DFT results

Within PBEsol, CaCu2Al (R-3m) is found to have a lowest zone-center optical phonon frequency (negative if imaginary) of 115.9 cm^-1.
CaAs (P-62m, #189) (+1% axial strain in the [0001] direction) was studied in SCAN, where its electronic density of states near the Fermi level (within about 0.4 eV) equals 0.084 states/eV per atom.
Mn6ZnSn (P-6m2, #187) (fixed Mn6ZnGe cell) was studied in BEEF-vdW, where its electronic density of states near the Fermi level (within about 0.2 eV) equals 1.387 states/eV per atom, its degree of spin polarisation around EF equals 51.71 % and its largest single-site spin moment (m_max) equals 1.128 μB.
Within TASK, SrY2Se4 (P2/m, #10) is found to have a calculated minimum vertical band gap of 2.519 eV.